DFT results

anatase TiO₂, complex formed by a substitutional yttrium impurity at the titanium site and a hydrogen interstitial (Y_Ti–Hᵢ), charge +1, spin 1/2, about Cs symmetry, nucleus: Ti with 6 O at 1.82 to 2.13 Å, 2.13 Å from the atom with the most spin
functional: PBEsol on HSE06 geometries
remark: a lower, rearranged state exists
isotropic ⁴⁷Ti hyperfine coupling a: 2.35 MHz
axial ⁴⁷Ti hyperfine coupling b (A∥ = a + 2b): -0.09 MHz
quadrupole coupling eQVzz/h of ⁴⁷Ti: 24.2 MHz
net spin on the atom (in its Voronoi cell): -0.019 electrons

rock-salt MgO, complex formed by a substitutional titanium impurity at the magnesium site and a vacancy on the magnesium sublattice (TiMg–VMg), charge +1, spin 1/2, about Cs symmetry, nucleus: Ti with 6 O at 1.87 to 2.11 Å, part of the defect, 4.57 Å from the atom with the most spin
functional: r2SCAN on HSE06 geometries
remark: transition-metal guests' couplings missed their lab check; HSE06, which gave the structure, may spread the hole too far; in a test radical the isotropic part was over 25% off the all-electron value
isotropic ⁴⁷Ti hyperfine coupling a: 0.01 MHz
axial ⁴⁷Ti hyperfine coupling b (A∥ = a + 2b): -0.04 MHz

tetragonal SrTiO₃, substitutional gold impurity at the titanium site (AuTi), charge -2, spin 1/2, about C1 symmetry, nucleus: Ti with 6 O at 1.81 to 2.03 Å, 3.92 Å from the atom with the most spin
functional: r2SCAN on HSE06 geometries
remark: hardly checked against measurements for such a metal; this charge is never the stable one; some of the distortion may be the host's own; in a test radical the isotropic part was over 25% off the all-electron value
isotropic ⁴⁷Ti hyperfine coupling a: -9.36 MHz
axial ⁴⁷Ti hyperfine coupling b (A∥ = a + 2b): -1.27 MHz